Simulation summary

crystal; symmetry; functional; calculated band gap Eg [eV]
Ba9Cu2Zn4O14; C2/m; DFT-HSE06; 3.31
Mg3WN4; Pmn21; an optimally tuned hybrid with spin-orbit coupling; 5.29
BaAl2SiS6; P1; DFT-HSE06; 3.88
C4H6O2S2; P-1, No. 2; DFT-HSE06; 3.68
silver hexafluorophosphate; Fm-3m, No. 225; r2SCAN+rVV10; 3.79
CuRuO4; Pnc2, No. 30; DFT-HSE06; 1.14
Sb2AsSe2; C2/m, No. 12; DFT-HSE06; 0.32
CaCd2Sb2; P-3m1; DFT-HSE06; 0.81
Mn3CoGe; P213; DFT-r2SCAN; 0.00
Si2BP; P-4m2; DFT-HSE06; 0.00
BiGaS3; P21/m; GW (G0W0 from HSE06); 2.61
inverse spinel magnesium orthostannate; Imma, No. 74; DFT-HSE06; 4.48